With DFT-r2SCAN, we obtain for monoclinic Al$_7$O$_3$(PO$_4$)$_5$ (C2) a mean atomic volume of 12.8 Å^3/atom.
With DFT-r2SCAN, we obtain for spinel ZnCo$_2$O$_4$ a shear modulus of 92 GPa and a modulus of elasticity in tension of 243 GPa.